Simulation summary

Within rev-vdW-DF2//r2SCAN+rVV10, initially bare (110)-oriented rutile SnO₂ after replacement of 3.1 × 10¹⁴ O atoms/cm² with 2 Cl per atom removed (periodic surface cell, 1.29 nm² in area) (remark: sensitive to the slab's thickness) is found to have a vacuum level shift relative to the unmodified surface, referenced to the electrostatic potential deep in the slab of 0.36 eV.
A Zn atom (bonded to 4 O at 1.91 to 2.11 Å) in amorphous gallium-zinc oxide (2:1 Ga:Zn) (non-defective cell, melt-quench realization 2) was studied in HSE06 on r2SCAN geometries (remark: such values missed their lab check; a learned potential made the glass), where its ⁶⁷Zn NQCC (C_Q) equals 21.5 MHz.
the reaction MoO₂F₂(g) + Si₂H₆(g) → MoO₂(SiH₃)F(g) + SiH₃F(g) was studied in r2SCAN-D4//ωB97X-D3(BJ) (remark: not checked against measurements; a species has a lower, rearranged form), where its ΔH_rxn at 298 K equals 2.4 kJ/mol.
An In atom (with a share of the trapped electrons; neighbours O at 2.08, 2.12, 2.22 and 2.33 Å; nearest metal In at 2.79 Å; 2.96 Å from the defect) at interstitial H (charge -1; as a hydroxyl; nearest metals Zn at 2.4 Å, Zn at 2.5 Å, Zn at 2.6 Å, Zn at 2.6 Å and Zn at 2.7 Å) in amorphous indium-zinc oxide (1:3 In:Zn) was studied in HSE06 on r2SCAN geometries (remark: such values missed their lab check, which had only other elements; a learned potential made the glass; it may ionize in a larger cell; metals trap two of the electrons, and in HSE06 such forms are almost never as stable as charge +1), where its C_Q(¹¹⁵In) equals 196 MHz and its asymmetry parameter η of the electric field gradient tensor equals 0.69.
An Al–N defect pair (Al_Ga–Nᵢ) in wurtzite gallium nitride (charge +2, spin 1/2, about C1 symmetry, nucleus: N with 4 Ga at 1.88 to 1.95 Å, 3.84 Å from the atom with the most spin) was studied in r2SCAN on HSE06 geometries, where its e²Qq/h (¹⁴N) equals 0.64 MHz and its atomic spin population (Voronoi partitioning) equals 0.033 electrons.
Measurements on NiPdGe (P4/nmm) find a = 3.595, c = 6.272 Å (PbFCl type, X-ray diffraction). Within DFT (r2SCAN), tetragonal nickel palladium germanide NiPdGe in P4/nmm is found to have an a-axis lattice constant of 3.609 Å and a c-axis lattice parameter of 6.216 Å.
Within PBEsol (partly with r2SCAN force constants) + T-matrix and Boltzmann transport, substitutional Pd in diamond-cubic germanium (neutral charge state) (remark: the same calculation in r2SCAN missed its lab check; the change in the bonds probably reaches beyond the atoms calculated; rough, as its electronic state depends on the k-points; the host's gap nearly or wholly closes in this functional; rough, as an atom is too loosely held to be harmonic; the force constants are rough) is found to have a critical defect concentration for a 10% drop in κL at 300 K of 4e+17 cm⁻³ and a critical defect concentration for a 50% drop in κL at 300 K of 2.5e+19 cm⁻³.
A Ti atom (bonded to 3 N at 2.08 to 2.12 Å, 1 H at 2.14 Å and 3 O at 2.20 to 2.44 Å; bonded to the added H; in the electrode's outer plane that the polarization points away from) at interstitial H (2.2 Å into the orthorhombic Hf0.5Zr0.5O2 from the electrode's outer plane that the polarization points away from) in a stack of orthorhombic Hf0.5Zr0.5O2 between TiN(111) electrodes with 5.6 more O per nm² was studied in r2SCAN ΔSCF (remark: atoms' shifts narrowly missed their lab check; one small model of the interface; the oxide has a head-to-head domain wall), where its Ti 2p binding energy shift with respect to the same atom without the defect equals 0.05 eV.
Within rev-vdW-DF2//r2SCAN+rVV10, AlMe2Cl adsorbed on amorphous SiO2 with 4.1 F per nm² (non-dissociative adsorption, θ = 0.69 nm⁻²) (remark: not checked against measurements; one small patch, and a learned potential made the glass; the surface is metastable, as it has a lower form; at best metastable, as a reacted form is lower in r2SCAN+rVV10) is found to have an adsorption energy relative to ½ [AlMe2Cl]2 of 0.09 eV.
The reaction MoO2Cl2 → MoOCl* + O* + Cl* (in which further bonds part too, opening one of the surface's Si-Si bonds, with one of its O inserted into a bond of the surface) on Si(100)-(2×1), with one Cl on each dimer atom (1.18 nm² cell, gas at 10 Pa) was studied in transition-state theory on HSE06-D3(BJ)//r2SCAN+rVV10 (remark: r2SCAN+rVV10 missed its lab check on sticking probabilities; a lower path may exist; a structure isn't fully relaxed; its electronic state is in doubt; other bonds change too; the product can fall back, so it assumes a further step that takes 1 s; the saddle may be that of another motion; with estimated vibrations), where its log10 of net reaction events per site per second at 150 °C, disregarding competing reactions equals -21.3, its log10 of net reaction events per site per second at 250 °C, disregarding competing reactions equals -19.9, its log10 of net reaction events per site per second at 350 °C, disregarding competing reactions equals -19.0 and its log10 of net reaction events per site per second at 450 °C, disregarding competing reactions equals -18.3.
gaseous CoCp(chd) (chd: 1,3-cyclohexadiene) was studied in ωB97M-V//PBE0-D3(BJ), where its ground-state spin multiplicity, M = 2S + 1 equals 1.
Within r2SCAN+rVV10, the etch step (*N)2(*NH)SiF + HCl(g) → (*N)(*NH)SiClF + *NH (HCl breaking the Si-N back bond (to *N)) on β-Si3N4(0001) with 6.0 NH2 and 6.0 NH per nm² (1.50 nm² cell) (remark: the saddle covers only a later part of the step) is found to have a Si-Cl separation at the saddle point (bond formed in the reaction) of 2.34 Å, a N-H separation at the saddle point (bond formed in the reaction) of 1.02 Å, a r(Cl-H) at the TS, bond broken of 3.45 Å, a r(Si-N) at the TS, bond broken of 2.58 Å and a lower bound on the imaginary frequency of the transition state of 189 1/cm.
Within r2SCAN ΔSCF, an In atom (with a share of the trapped electrons; neighbours O at 2.16, 2.19 and 2.25 Å; nearest metal In at 3.01 Å; 1.9 Å from the defect) at an O vacancy (charge 0; the missing O was bonded to 3 In; nearest metals In at 1.9 Å, In at 2.5 Å, In at 2.5 Å, In at 3.1 Å and In at 3.3 Å) in amorphous In-Zn oxide (In:Zn = 5:1) (remark: not checked against measurements; a learned potential made the glass; it may ionize in a larger cell) is found to have an In 3d binding energy relative to the average for indium in the defect-free film of -0.34 eV.
a short-circuited Al(111)/wurtzite Ga₀.₆₇Sc₀.₃₃N(0001)/Al(111) capacitor (8 cation planes thick, ordered alloy with zigzag chains of the rarer cation, fcc Al strained to fit the film, single domain) was studied in PBEsol with a finer k-mesh on r2SCAN+rVV10 geometries (remark: the same calculation in HSE06 missed its lab check; an electrode reconstructed; an interface reacted), where its electron Schottky barrier height with polarization pointing away from the interface equals 1.05 eV, its electron Schottky barrier height with polarization pointing toward the interface equals 1.22 eV, its hole SBH at the interface on the tail side of the polarization vector equals 1.99 eV and its p-type Schottky barrier with polarisation pointing towards the interface equals 1.82 eV.
A Br atom (bonded to Sn; accepting an H bond from O; one of 4 alike) of intact adsorbed SnBr4 on hydroxylated (0001) surface of α-Al₂O₃ with a bridging OH density of 15.3 nm⁻² (coverage = 0.73/nm2) was studied in r2SCAN ΔSCF on r2SCAN+rVV10 geometries (remark: not checked against measurements; a bond of the surface opens), where its initial-state contribution to the Br 3d5/2 core-level shift relative to Br bonded to Sn in gas-phase SnBr₄ equals -1.68 eV.
Within ωB97X-D3(BJ), gaseous ZrF4(OMe2)⁻ (doublet, anion of: (dimethyl ether)tetrafluorozirconium) (remark: the ion is at best metastable) is found to have a shortest Zr–F bond length (central atom to ligand) of 1.986 Å, a longest Zr–F distance from the central atom to a ligand of 2.033 Å, a distance between Zr and O of 2.595 Å, a smallest fluorine–zirconium–fluorine angle of 95 degrees, a ∠(F–Zr–F)_max of 154 degrees and a minimum F-Zr-O angle of 71 degrees.
Within r2SCAN+rVV10//PBE0-D3(BJ), the gas-phase reaction Cu(iPr-amd) → Cu + iPr-amd (iPr-amd: N,N'-diisopropylacetamidinate) (remark: not checked against measurements) is found to have an enthalpy of reaction at 298 K of 262.7 kJ/mol.
Within LAK on r2SCAN geometries, an In atom (bonded to 6 O; 3.75 Å from the defect) at an O vacancy holding one H (charge +1; as H on metal; the missing O was bonded to 1 In and 2 Zn; nearest metals Zn at 1.5 Å, Zn at 1.6 Å, In at 2.5 Å, Ga at 2.9 Å and Zn at 3.4 Å) in low-density amorphous InGaZnO₄ (5.53 g/cm³) (remark: such values missed their lab check, which had only other elements; a learned potential made the glass) is found to have a C_Q(¹¹⁵In) of -170 MHz.
the loss of one O atom from adsorbed CH₂C(N)CH₂O to the Cu(111) surface, leaving CH₂C(CH₂)N* and O* was studied in rev-vdW-DF2 (remark: this method missed its lab check), where its forward barrier Ea,fwd, referenced to the adsorbed reactant equals 1.14 eV.
An In-for-Nb substitution in B-niobium pentoxide was studied in DD-RSH-CAM, where its E_ZPL (electron capture, initial charge -1) equals 2.85 eV, its Franck–Condon shift for electron capture at charge -1 equals 1.81 eV, its mean phonon energy ħω for electron capture at q = -1 equals 50 meV, its Huang–Rhys factor (lower bound) for electron capture in the -1 charge state equals 35.8, its configuration-coordinate crossing-point barrier for electron capture by the -1 charge state equals 0.15 eV and its peak emission energy Eem for electron capture at charge -1 (if radiative) equals 1.04 eV.
Within hybrid DFT (HSE06), Si on O's site in β-Ga2O3 in C2/m (on the 4i site with 3 Ga neighbours at a mean 1.87 Å) (remark: a lower state may be missing; a further charge may be stable) is found to have an upper limit of the stable charge-state range of 4 e and a lowest stable charge state q of 0.00 e.
Within HSE06-D3(BJ)//r2SCAN+rVV10, the reaction N-AlMe(OiPr)* + N → N-Al(OiPr)(CH2)* + NH (hydrogen abstraction by a radical; following N-H* + AlMe2(OiPr) → N-AlMe(OiPr)* + CH4; the grafted Al is bonded to one N and one NH2 of the surface) on AlN(101̄0) with every surface Al capped by one NH₂ and every surface N by one H (simulation box cross-sectional area: 0.93 nm2) (remark: not checked against measurements) is found to have a reaction barrier with respect to the adsorbed initial state of 0.80 eV, a saddle-point energy relative to the reactant asymptote of 0.67 eV, a backward activation energy from the adsorbed product complex of 0.15 eV and an overall energy barrier including desorption (largest rise from any state to a subsequent one) of 0.82 eV.
Within DFT-PBEsol, substitutional Rh in bcc tungsten (remark: a doubtful electronic state; this method missed its lab check) is found to have a triply degenerate eigenvalue of the elastic dipole tensor (> 0 for dilatation of the crystal) of -3.2 eV.
The reaction O-H* + Hf(NMe2)4 → O-Hf(NMe2)3* + HNMe2 (Hf(NMe2)4 = tetrakis(dimethylamido)hafnium) at a full inhibitor layer of methanesulfonic acid (bound by MeSO3H + OH* → CH3SO3* + H2O; 4.2 per nm²) on amorphous HfO₂ surface with an OH density of 6.7 nm⁻² (1.19 nm² supercell, gas pressure 10 Pa) was studied in transition-state theory on HSE06-D3(BJ)//r2SCAN+rVV10 (remark: not checked against measurements; a surface atom is drawn up, over an unknown barrier; from a constrained structure, not a true saddle; one patch of a glass that a learned potential made; other bonds change too; the top may be a constrained point on the way into the layer; with estimated vibrations), where its log10 of net reaction events per site per second at 150 °C, disregarding competing reactions equals -13.3, its log10 of net reaction events per site per second at 250 °C, disregarding competing reactions equals -12.2 and its log10 of net reaction events per site per second at 350 °C, disregarding competing reactions equals -11.5.